{"formula": "Au₅Ag", "case": "slab cut parallel to the (101̄0) plane, ~9 Å thick ({11-20} of the parent hexagonal lattice), outermost Au replaced by Ni", "xc": "PBEsol", "density of states within about 0.2 eV of the Fermi energy [states/eV per atom]": 1.211, "DOS spin polarization near E_F [%]": -63.61, "largest local magnetic moment (spin contribution) [μB]": 0.664}
{"formula": "TaTe2", "sg": "R3m", "case": "sheet, 3 layers", "xc": "r²SCAN+D3(BJ)", "density of states within about 0.2 eV of the Fermi energy [states/eV per atom]": 0.866}
{"formula": "Cu2GeSeTe2", "sg": "Imm2", "case": "(100) surface, 8.5 Å film", "xc": "SCAN+rVV10", "remark": "doubtful", "density of states within about 0.2 eV of the Fermi energy [states/eV per atom]": 0.292}
{"formula": "orthorhombic TaW₃", "sg": "Immm", "xc": "SOGGA", "density of states within about 0.2 eV of the Fermi energy [states/eV per atom]": 0.371, "mean Fermi speed [10⁵ m/s]": 7.678}
{"formula": "tetragonal Ti₂NbCN₂", "sg": "I4mm", "xc": "BEEF-vdW", "density of states within about 0.2 eV of the Fermi energy [states/eV per atom]": 0.333}
{"formula": "tetragonal Pt₅NiGeSi₂ (100)", "sg": "I4̄m2", "case": "t_film = 5.8 Å", "xc": "PBEsol", "remark": "doubtful: the cell's symmetry or starting geometry may have kept it from a lower structure", "density of states within about 0.2 eV of the Fermi energy [states/eV per atom]": 0.400}
{"formula": "Mg₅In₂Sn₂", "case": "slab cut parallel to the (001) plane, ≈12-Å-thick layer with the outermost In substituted by Al, indices in the ordered crystal's lattice basis", "xc": "r2SCAN", "remark": "doubtful", "density of states within about 0.2 eV of the Fermi energy [states/eV per atom]": 0.349}
{"formula": "monoclinic Ag₃Al (001)", "sg": "C2/c", "case": "t_film = 4.7 Å", "xc": "HSE06", "density of states within about 0.2 eV of the Fermi energy [states/eV per atom]": 0.351}
{"formula": "rhombohedral CaPd₃Au₂ (0001)", "sg": "R3̄m", "case": "t_film = 14.0 Å", "xc": "PBEsol", "density of states within about 0.2 eV of the Fermi energy [states/eV per atom]": 0.539}
{"formula": "NiCu2Al", "sg": "I4/mmm", "case": "(100) surface, 3.5 Å film", "xc": "vdW-DF2", "density of states within about 0.2 eV of the Fermi energy [states/eV per atom]": 0.589}
{"formula": "tetragonal Sc₅Pt₄Ga (110)", "sg": "P4/mmm", "case": "t_film = 4.6 Å", "xc": "r2SCAN", "density of states within about 0.2 eV of the Fermi energy [states/eV per atom]": 0.788}
{"formula": "orthorhombic La₅FeAg₂ (100)", "sg": "Pbam", "case": "t_film = 9.1 Å", "xc": "PBEsol", "density of states within about 0.2 eV of the Fermi energy [states/eV per atom]": 1.076}